LAK on r2SCAN geometries gives an In atom (bonded to 6 O at 2.10 to 2.36 Å) in amorphous In-Ga-Zn oxide (In:Ga:Zn = 2:2:1) (defect-free, quenched sample 5) (remark: such values missed their lab check, which had only other elements; a learned potential made the glass) a quadrupole coupling C_Q of ¹¹⁵In of 110 MHz.
LAK on r2SCAN geometries gives an In atom (bonded to 6 O at 2.11 to 2.32 Å) in amorphous In-Ga oxide (In:Ga = 2:1) (defect-free, quenched sample 2) (remark: such values missed their lab check, which had only other elements; a learned potential made the glass) a quadrupole coupling C_Q of ¹¹⁵In of -169 MHz.
HSE06 on r2SCAN geometries gives an In atom (bonded to 4 O and 1 H; to 5 O without the defect; 1.97 Å from the defect) at an O vacancy holding one H (charge +1; as H on metal; the missing O was bonded to 4 In; nearest metals In at 2.2 Å, In at 2.3 Å, In at 2.5 Å, In at 2.5 Å and Ga at 3.5 Å) in underdense amorphous InGaZnO₄ of density 5.53 g/cm³ (remark: such values missed their lab check, which had only other elements; a learned potential made the glass) a quadrupole coupling C_Q of ¹¹⁵In of 226 MHz.
LAK on r2SCAN geometries gives an In atom (bonded to 5 O at 2.07 to 2.15 Å) in amorphous indium-zinc oxide (1:5 In:Zn) (undefected host, quenched structure no. 2) (remark: such values missed their lab check, which had only other elements; a learned potential made the glass) a quadrupole coupling C_Q of ¹¹⁵In of 118 MHz.
LAK on r2SCAN geometries gives an In atom (bonded to 5 O; 3.76 Å from the defect) at an O vacancy holding two H (charge +2; as one H on metal and a hydroxyl; the missing O was bonded to 4 In; nearest metals In at 2.0 Å, In at 2.1 Å, In at 2.4 Å, In at 2.6 Å and In at 3.5 Å) in amorphous indium-zinc oxide (1:1 In:Zn) (remark: such values missed their lab check, which had only other elements; a learned potential made the glass) a quadrupole coupling C_Q of ¹¹⁵In of 179 MHz.
HSE06 on r2SCAN geometries predicts that an In atom (bonded to 5 O; to 6 O without the defect; 3.79 Å from the defect) at an O vacancy holding two H (charge +2; as one H on metal and a hydroxyl; the missing O was bonded to 1 In, 1 Ga and 2 Zn; nearest metals Zn at 1.7 Å, Ga at 2.0 Å, Zn at 2.1 Å, In at 3.0 Å and Ga at 3.4 Å) in amorphous oxide with a metal composition of In:Ga:Zn = 3:1:2 (remark: such values missed their lab check, which had only other elements; a learned potential made the glass; includes a lasting rearrangement of the glass; the sign means little, as η is near 1) has a quadrupole coupling C_Q of ¹¹⁵In of 206 MHz.
HSE06 on r2SCAN geometries gives an In atom (bonded to 5 O; to 6 O without the defect; 2.33 Å from the defect) at an O vacancy holding one H (charge +1; as H on metal; the missing O was bonded to 1 In and 2 Ga; nearest metals Ga at 1.9 Å, Ga at 2.0 Å, In at 2.3 Å, In at 3.3 Å and Ga at 3.5 Å) in amorphous indium-gallium oxide (1:2 In:Ga) (remark: such values missed their lab check, which had only other elements; a learned potential made the glass) a quadrupole coupling C_Q of ¹¹⁵In of 366 MHz.
r²SCAN predicts that an In atom (bonded to 5 O; 3.30 Å from the defect) at interstitial H (charge -1; as H on metal; nearest metals Zn at 1.7 Å, Zn at 1.7 Å, In at 2.5 Å, Ga at 3.0 Å and Zn at 3.2 Å) in amorphous oxide with a metal composition of In:Ga:Zn = 2:1:1 (remark: such values missed their lab check, which had only other elements; a learned potential made the glass; usually not the lowest form at this charge) has a quadrupole coupling C_Q of ¹¹⁵In of 279 MHz and a field-gradient asymmetry η of 0.77.
LAK on r2SCAN geometries predicts that an In atom (bonded to 5 O; 3.70 Å from the defect) at an O vacancy holding one H (charge +1; as H on metal; the missing O was bonded to 1 In, 1 Ga and 2 Zn; nearest metals Zn at 1.9 Å, Zn at 2.0 Å, Ga at 2.9 Å, Ga at 3.0 Å and In at 3.7 Å) in amorphous oxide with a metal composition of In:Ga:Zn = 4:2:3 (remark: such values missed their lab check, which had only other elements; a learned potential made the glass; includes a lasting rearrangement of the glass) has a quadrupole coupling C_Q of ¹¹⁵In of 326 MHz.
HSE06 on r2SCAN geometries gives an In atom (bonded to 5 O at 2.09 to 2.16 Å) in amorphous oxide with a metal composition of In:Ga:Zn = 1:1:2 (undefected host, quenched structure no. 4) (remark: such values missed their lab check, which had only other elements; a learned potential made the glass) a quadrupole coupling C_Q of ¹¹⁵In of 313 MHz.
HSE06 on r2SCAN geometries gives an In atom (bonded to 6 O at 2.13 to 2.27 Å) (the lower in coupling of 2 such) in amorphous oxide with a metal composition of In:Ga:Zn = 5:1:6 (undefected host, quenched structure no. 1) (remark: such values missed their lab check, which had only other elements; a learned potential made the glass) a quadrupole coupling C_Q of ¹¹⁵In of -96 MHz.
HSE06 on r2SCAN geometries predicts that an In atom (bonded to 4 O; to 5 O without the defect; 2.56 Å from the defect) at an O vacancy holding two H (charge 0; as two H on metals; the missing O was bonded to 3 In and 1 Zn; nearest metals In at 1.9 Å, In at 2.5 Å, In at 2.5 Å, Zn at 2.6 Å and In at 3.6 Å) in amorphous oxide with a metal composition of In:Ga:Zn = 5:1:3 (remark: such values missed their lab check, which had only other elements; a learned potential made the glass) has a quadrupole coupling C_Q of ¹¹⁵In of -316 MHz.
HSE06 on r2SCAN geometries gives an In atom (bonded to 5 O; to 6 O without the defect; 3.22 Å from the defect) at interstitial H (charge -1; as H on metal; nearest metals In at 1.8 Å, In at 1.9 Å, Ga at 3.1 Å, In at 3.2 Å and In at 3.4 Å) in amorphous indium-gallium oxide (3:1 In:Ga) (remark: such values missed their lab check, which had only other elements; a learned potential made the glass; usually not the lowest form at this charge; includes a lasting rearrangement of the glass; the sign means little, as η is near 1) a quadrupole coupling C_Q of ¹¹⁵In of -177 MHz.
HSE06 on r2SCAN geometries gives an In atom (with a share of the trapped electrons; neighbours O at 2.16, 2.26, 2.28, 2.34 and 2.65 Å; nearest metal Ga at 2.59 Å; 4.85 Å from the defect) at interstitial H (charge -1; as a hydroxyl; nearest metals Zn at 2.3 Å, Ga at 2.5 Å, Ga at 2.5 Å, Zn at 2.6 Å and Zn at 2.8 Å) in amorphous oxide with a metal composition of In:Ga:Zn = 2:1:2 (remark: such values missed their lab check, which had only other elements; a learned potential made the glass; metals trap two of the electrons, and in HSE06 such forms are almost never as stable as charge +1; the sign means little, as η is near 1) a quadrupole coupling C_Q of ¹¹⁵In of 286 MHz and a field-gradient asymmetry η of 0.94.
HSE06 on r2SCAN geometries gives an In atom (bonded to 5 O; 3.22 Å from the defect) at an O vacancy holding one H (charge +1; as H on metal; the missing O was bonded to 3 In; nearest metals In at 2.0 Å, In at 2.2 Å, In at 2.5 Å, In at 3.2 Å and In at 3.7 Å) in am-In₂O₃ (remark: such values missed their lab check, which had only other elements; a learned potential made the glass) a quadrupole coupling C_Q of ¹¹⁵In of 308 MHz.
r²SCAN predicts that an In atom (bonded to 5 O; 2.56 Å from the defect) at interstitial H (charge -1; as H on metal; nearest metals In at 1.9 Å, In at 2.2 Å, In at 2.5 Å, In at 2.6 Å and Zn at 3.2 Å) in amorphous oxide with a metal composition of In:Ga:Zn = 4:1:1 (remark: such values missed their lab check, which had only other elements; a learned potential made the glass; usually not the lowest form at this charge; includes a lasting rearrangement of the glass; the sign means little, as η is near 1) has a quadrupole coupling C_Q of ¹¹⁵In of -264 MHz and a field-gradient asymmetry η of 0.96.
r²SCAN gives an In atom (bonded to 5 O; 3.10 Å from the defect) at interstitial H (charge -1; as H on metal; nearest metals Zn at 1.7 Å, In at 1.9 Å, Zn at 2.5 Å, Ga at 3.0 Å and In at 3.1 Å) in amorphous oxide with a metal composition of In:Ga:Zn = 3:1:1 (remark: such values missed their lab check, which had only other elements; a learned potential made the glass; usually not the lowest form at this charge) a quadrupole coupling C_Q of ¹¹⁵In of -242 MHz and a field-gradient asymmetry η of 0.47.
HSE06 on r2SCAN geometries predicts that an In atom (bonded to 5 O at 2.02 to 2.22 Å) in amorphous oxide with a metal composition of In:Ga:Zn = 10:1:1 (undefected host, quenched structure no. 2) (remark: such values missed their lab check, which had only other elements; a learned potential made the glass) has a quadrupole coupling C_Q of ¹¹⁵In of -213 MHz.
r²SCAN predicts that an In atom (bonded to 5 O; 3.83 Å from the defect) at an O vacancy holding one H (charge +1; as H on metal; the missing O was bonded to 1 In and 2 Ga; nearest metals Ga at 1.7 Å, In at 2.2 Å, Ga at 2.8 Å, In at 3.4 Å and Ga at 3.6 Å) in amorphous In-Ga oxide (In:Ga = 1:1) (remark: such values missed their lab check, which had only other elements; a learned potential made the glass; includes a lasting rearrangement of the glass) has a quadrupole coupling C_Q of ¹¹⁵In of -301 MHz and a field-gradient asymmetry η of 0.35.
HSE06 on r2SCAN geometries predicts that an In atom (bonded to 5 O at 2.05 to 2.18 Å) in amorphous oxide with a metal composition of In:Ga:Zn = 1:2:1 (undefected host, quenched structure no. 4) (remark: such values missed their lab check, which had only other elements; a learned potential made the glass; the sign means little, as η is near 1) has a quadrupole coupling C_Q of ¹¹⁵In of -109 MHz.
r²SCAN gives an In atom (bonded to 5 O at 2.07 to 2.27 Å) (the lower in coupling of 2 such) in amorphous indium-zinc oxide (5:1 In:Zn) (undefected host, quenched structure no. 2) (remark: such values missed their lab check, which had only other elements; a learned potential made the glass) a quadrupole coupling C_Q of ¹¹⁵In of -113 MHz and a field-gradient asymmetry η of 0.41.